Calculated properties

Q: What does DFT (PBEsol) give for Sn on the Al site (Sn_Al) (site 1 of 4) in trigonal Al2GaAsSb2 (P3m1) (1 out of 16) (remark: doubtful: the moment doesn't fit the electron count, so bands are partly filled on this k-mesh)?
A: The cell spin magnetic moment is 0.556 Bohr magnetons and the maximum site-projected spin moment is 0.076 Bohr magnetons.

Task: estimate the DFT (PBEsol) result for Hg on the Ga site (Hg_Ga) in TlSe-type GaInSe2 (I4/mcm) (1 out of 8).
Answer: substitution energy E_sub 1.39 eV